{"compound": "Al2BN3", "space_group": "P63mc", "method": "PET-OMat-S (machine-learned potential)", "E_f [eV atom⁻¹]": -1.10}
{"compound": "NiAs2Se6", "space_group": "P-31m", "method": "PBE", "E_f [eV atom⁻¹]": 0.10}
{"compound": "SrCa2Ni3O6", "space_group": "Cmmm", "method": "PBE", "E_f [eV atom⁻¹]": -1.79}
{"compound": "CuSn3O4", "space_group": "P4/mmm", "method": "PBEsol", "remark": "doubtful: it includes the strain energy of another functional's geometry", "E_f [eV atom⁻¹]": -0.85}
{"compound": "D022 Mn3Ga", "method": "PET-OMat-S (machine-learned potential)", "E_f [eV atom⁻¹]": -0.08}
{"compound": "NbReTe4", "space_group": "P-6m2", "method": "MS2", "remark": "doubtful: it includes the strain energy of another functional's geometry", "E_f [eV atom⁻¹]": -0.17}
{"compound": "ordered W0.5Mo0.5S2", "space_group": "P-6m2", "method": "PBE+D3(BJ)", "E_f [eV atom⁻¹]": -0.99}
{"compound": "MoPd2Co3Si3", "space_group": "Amm2", "method": "MACE-MPA-0 (machine-learned potential)", "E_f [eV atom⁻¹]": -0.45}
{"compound": "SnTeO4", "space_group": "Pnma", "method": "r²SCAN+rVV10", "E_f [eV atom⁻¹]": -1.00}
{"compound": "Ru2CoCu", "space_group": "Pmm2", "method": "r2SCAN", "remark": "doubtful: it includes the strain energy of another functional's geometry", "E_f [eV atom⁻¹]": 0.24}
{"compound": "ordered Ba0.5Sr0.5ZrO3", "space_group": "P4/mmm", "method": "SevenNet-0+D3(BJ) (machine-learned potential)", "E_f [eV atom⁻¹]": -3.33}
{"compound": "Pb3Ge2Si", "space_group": "P3m1", "method": "MACE-MPA-0 (machine-learned potential)", "E_f [eV atom⁻¹]": 0.32}